tetragonal Cd<sub>4</sub>AsPBr<sub>2</sub> (I-42m, No. 121) | r²SCAN+rVV10 | computed band gap 1.12 eV
monoclinic BiNbO<sub>3</sub> (P2<sub>1</sub>, No. 4) | r²SCAN+rVV10 | formation energy -2.25 eV/atom
Rb2FeAl3 (Pmma) | DFT-r2SCAN | volume 35.1 Å³/atom
VFe2B4 (Immm) | DFT-r2SCAN | formation energy -0.48 eV/atom
Mn2Fe2OsF15 (P21/c) | r²SCAN+U | shear modulus 21 GPa | Young's modulus 47 GPa
monoclinic YRuVO<sub>6</sub> (P2<sub>1</sub>/c, No. 14) | DFT-r2SCAN | formation energy -2.47 eV/atom
monoclinic PtO(NO<sub>3</sub>)<sub>2</sub> (P2<sub>1</sub>/c, No. 14) | HSE06+D3 | formation energy -0.17 eV/atom
cubic Cu<sub>3</sub>ScO<sub>3</sub> (I4<sub>1</sub>32, No. 214) | DFT-r2SCAN | net magnetic moment 0.00 μB/atom
tetragonal TiCo<sub>2</sub>Be (P4/mmm, No. 123) | r²SCAN+DMFT at 600 K with a fixed double counting, paramagnetic | paramagnet's gap by DMFT 0.0 eV | mass enhancement by DMFT 1.39 | electronic heat capacity coefficient γ by DMFT, per formula unit 4.5 mJ/(mol K²) | largest instantaneous local moment along one axis by DMFT 1.58 μB | paramagnet's largest lasting local moment along one axis by DMFT 0.11 μB
orthorhombic Rb<sub>2</sub>CuPd<sub>2</sub>S<sub>4</sub> (Cmcm, No. 63) | r²SCAN+rVV10 | formation energy -0.78 eV/atom
TaVO3F4 (P3m1) | derived from r²SCAN and from the RPA on formation and cohesion (on r²SCAN's orbitals) | disagreement between the RPA's formation energy and the functional's 0.24 eV per atom
hexagonal NiNb<sub>2</sub>N<sub>3</sub> (P-62m, No. 189) | DFT-r2SCAN (remark: the magnetic order is undecided) | net magnetic moment 0.11 μB/atom